Calculated properties

According to DFT (PBEsol), Ba2CaTi3O9 (space group P-3m1) has a heat of formation of -3.2 eV per atom.
At the PW91 level, Co₉NbTa₂ (space group R3m, #160) (remark: doubtful: it includes the strain energy of another functional's geometry) shows a heat of formation of -0.2 eV per atom.
According to DFT (PBE), GeSb₂S₂Te₂ (space group Imm2, #44) has a heat of formation of -0.1 eV per atom.
According to DFT-LDA, AgW₃ (space group Pm-3m, #221) has a heat of formation of 0.5 eV per atom.
According to PBE+U, CrAgLa₄O₈ (space group Cmmm, #65) has a heat of formation of -3.0 eV per atom.
According to optB88-vdW, AlBN₂ (space group Pmm2, #25) (remark: doubtful: it includes the strain energy of another functional's geometry) has a heat of formation of -1.1 eV per atom.
At the r2SCAN meta-GGA level, Tl6AsSbO6 (space group Cm) (remark: doubtful: it includes the strain energy of another functional's geometry) shows a heat of formation of -0.9 eV per atom.
At the optB88-vdW level, NbHfCSi (space group R3m, #160) shows a heat of formation of -0.6 eV per atom.